When Rb2VCl3F (Immm, No. 71) (+1.6% axial strain in the [001] direction) is calculated with DFT (PBEsol) (remark: not the ground state; without LO-TO splitting), the maximum zone-center phonon frequency (no LO-TO splitting) is 346 1/cm.
We ran DFT (PBEsol) on CsIrTe2 (R-3m) (+1.5% uniaxial strain along [0001]) (remark: without LO-TO splitting) and found that its maximum zone-center phonon frequency (no LO-TO splitting) is 176 1/cm.